Calculations on Cs3RbMn2Br8 in P-3m1 with r2SCAN+U+rVV10 yield a calculated energy gap of 4.15 eV.
Calculations on MgTa₂N₄ in Cmcm with HSE06 yield a calculated energy gap of 1.29 eV.
With HSE06, we obtain for KTlGa₂Cl₈ in R3̄ a calculated energy gap of 6.16 eV.
As measured, RuP4 (r, CdP4 type, P21/c) has a band gap of 0.38 eV (powder, 300 to 500 K, thermal gap, twice the resistivity activation energy, resistivity vs temperature). Calculations on ruthenium tetraphosphide (RuP₄) in C2/c with HSE06 yield a calculated energy gap of 1.46 eV.
Calculations on Lu₅GaS₉ in P1̄ with HSE06 yield a calculated energy gap of 2.75 eV.
As measured, Rb2Te (phase not stated) has a band gap of 3.3 eV. With HSE06, we obtain for antifluorite rubidium telluride in Fm3̄m a calculated energy gap of 2.71 eV.
With HSE06, we obtain for K₃Mn₂PaSe₆ in C2/m a calculated energy gap of 2.51 eV.
Experimentally, PrSi (Pnma) has a band gap of 0 eV (metallic, no gap). With r2SCAN, we obtain for praseodymium monosilicide (PrSi) in Pnma (remark: 4f levels left out) a calculated energy gap of 0.00 eV.
Calculations on AlAm₃S₆ in Cmc2₁ with HSE06 yield a calculated energy gap of 1.60 eV.
With HSE06, we obtain for C₉H₁₈N₄O₅ in P2₁ a calculated energy gap of 5.03 eV.
With r2SCAN, we obtain for Ca₄Al₃Sn in Pmm2 a calculated energy gap of 0.00 eV.
With HSE06, we obtain for Cs₂Ga₂TeS₃ in Cm a calculated energy gap of 3.38 eV.